{"compound": "tetragonal Co4PtNi15", "space_group": "P4/mmm, No. 123", "method": "r2SCAN", "unit-cell parameter a [Å]": 3.561, "cell length c [Å]": 17.16}
{"compound": "triclinic ordered Cd0.5Hg0.5Se", "space_group": "P1, No. 1", "method": "r2SCAN", "unit-cell parameter a [Å]": 4.359, "cell length b [Å]": 7.530, "cell length c [Å]": 7.546}
{"compound": "rhombohedral CdHg2Zn2Se5", "space_group": "R3m, No. 160", "method": "HSE06", "unit-cell parameter a [Å]": 4.222, "cell length c [Å]": 52.05, "ρ [g/cm³]": 6.442, "mean NN distance [Å]": 2.560, "minimum interatomic distance [Å]": 2.461}
{"compound": "Pb8Se5Te3", "space_group": "P2/m", "system": "Al substituting for Pb (site 3 of 4), 1 in 16", "method": "PBEsol", "unit-cell parameter a [Å]": 7.601, "cell length b [Å]": 4.389, "cell length c [Å]": 14.44, "average distance from the dopant site to its 6 nearest neighbors [Å]": 2.794, "volume change per atom [%]": -1.867}